DFT results

SOGGA gives NbTa<sub>2</sub>SiC<sub>4</sub> (P3m1) (remark: doubtful: it includes the strain energy of another functional's geometry) an energy of formation of 0.11 eV/atom.
r2SCAN+rVV10 predicts that Ti<sub>2</sub>CSb (R-3m) has a density of states within about 0.4 eV of the Fermi level of 0.782 states/eV per atom.
hybrid DFT (HSE06) gives the (110) surface of Sr2CdSb2 (Cmc21) (9.1 Å film) an electron affinity of 2.16 eV.
DFT (LDA) gives a neutral Fe vacancy in V2Fe3Ge (P63/mmc) (36-atom cell) (remark: doubtful) a density of states within about 0.4 eV of the Fermi level of 1.211 states/eV per atom, a spin polarisation near the Fermi level of 4.71 %, a net spin moment of the cell of 24.53 μB and a largest spin moment on one atom of 1.801 μB.